First-principles data

* WSi₂ (tungsten silicide) in I4/mmm, boron interstitial defect: RPBE (remark: not checked against measurements; may not be converged with the cell's size) formation energy relative to that of B's most stable site (extreme Si-rich limit, where a native defect costs no energy) 0.72 eV